crystal	symmetry	method	result
Ag1 La1 O12 P4	P21/c, No. 14	r2SCAN	electron polaron coupling constant α 3.08; electron polaron binding energy 177 meV; polaron effective mass m*p (electron) 1.2 m_0; average longitudinal optical (LO) phonon energy 55 meV
Ba1 Ca1 Cd1 Sb2	Cmc21, No. 36	r2SCAN+rVV10 and r2SCAN	electron polaron coupling constant α 0.677; electron polaron binding energy 12 meV; polaron effective mass m*p (electron) 0.34 m_0; Frohlich coupling strength for holes 0.579; polaron binding energy for holes 11 meV; polaron-renormalized hole effective mass 0.29 m_0
ordered CuGa0.5Al0.5Te2	I-42m, No. 121	r2SCAN+rVV10 and r2SCAN	electron polaron coupling constant α 0.140; electron polaron binding energy 4.0 meV; polaron effective mass m*p (electron) 0.20 m_0; Frohlich coupling strength for holes 0.200; polaron binding energy for holes 5.7 meV; polaron-renormalized hole effective mass 0.38 m_0
Cl1 Dy1 Mo1 O4	C2/m, No. 12	r2SCAN	electron polaron coupling constant α 3.81; electron polaron binding energy 190 meV; polaron effective mass m*p (electron) 3.6 m_0; average longitudinal optical (LO) phonon energy 47 meV